Calculated properties

| formula | system | method | remark | IE of occupied level 2, numbered from the top with degenerate levels merged [eV] | IE of occupied level 3, numbered from the top with degenerate levels merged [eV] | IE of occupied level 4, numbered from the top with degenerate levels merged [eV] | IE of occupied level 5, numbered from the top with degenerate levels merged [eV] | IE of occupied level 6, numbered from the top with degenerate levels merged [eV] | IE of occupied level 7, numbered from the top with degenerate levels merged [eV] |
|---|---|---|---|---|---|---|---|---|---|
| gaseous In(OEt)3 | name: triethoxoindium | G0W0@ωB97X-D3(BJ)//ωB97X-D3(BJ) | not checked against measurements | 10.2 | 10.4 | 11.1 | 13.0 | 13.4 | 14.1 |
| gaseous SnMe3(GeH3) | name: (germyl)trimethyltin | G0W0@ωB97X-D3(BJ)//ωB97X-D3(BJ) | not checked against measurements | 10.2 | 12.0 | 13.9 | 14.2 | 14.9 | 18.1 |
| gaseous AlCl2(OH) | name: dichloro(hydroxo)aluminium | G0W0@ωB97X-D3(BJ)//ωB97X-D3(BJ) | not checked against measurements | 12.4 | 12.6 | 12.7 | 13.3 | 13.3 | 14.0 |
| gaseous Sn(CH2SiMe3)Cl3 | name: trichloro(trimethylsilylmethyl)tin | G0W0@ωB97X-D3(BJ)//ωB97X-D3(BJ) | not checked against measurements | 11.3 | 11.7 | 12.1 | 13.0 | 13.4 | 14.0 |